We ran r²SCAN+rVV10 on beryllium- and hafnium-codoped wurtzite GaN, with 4.17% and 4.17% of cation sites occupied, respectively (0 GPa, Ga<sub>44</sub>Be<sub>2</sub>Hf<sub>2</sub>N<sub>48</sub> quasirandom supercell, single configuration) (remark: not checked against measurements) and found that its longitudinal sound speed along c at open circuit is 7.84 km/s.

When magnesium- and tin-codoped wurtzite GaN, with 12.5% and 12.5% of cation sites occupied, respectively (0 GPa, Ga<sub>36</sub>Mg<sub>6</sub>Sn<sub>6</sub>N<sub>48</sub> quasirandom supercell, single configuration) is calculated with GGA-PBEsol (remark: not checked against measurements), the longitudinal sound speed along c at open circuit is 7.41 km/s.

When w-ZnO with 8.33% In and 4.17% compensating vacancies on the cation sublattice (0 GPa, Zn<sub>42</sub>In<sub>4</sub>O<sub>48</sub> quasirandom supercell, single configuration) is calculated with r²SCAN+rVV10 (remark: not checked against measurements), the longitudinal sound speed along c at open circuit is 5.81 km/s.

We ran DFT-LDA on wurtzite Zn<sub>0.67</sub>Mg<sub>0.33</sub>O with 16.7% Sr on the cation sublattice (0 GPa, Zn<sub>24</sub>Mg<sub>16</sub>Sr<sub>8</sub>O<sub>48</sub> quasirandom supercell, single configuration) (remark: not checked against measurements) and found that its longitudinal sound speed along c at open circuit is 6.33 km/s.

We ran r²SCAN on sodium- and indium-codoped wurtzite ZnO, with 16.7% and 16.7% of cation sites occupied, respectively (0 GPa, Zn<sub>32</sub>Na<sub>8</sub>In<sub>8</sub>O<sub>48</sub> quasirandom supercell, single configuration) (remark: not checked against measurements; the gap is narrow, which makes responses unsure) and found that its longitudinal sound speed along c at open circuit is 5.36 km/s.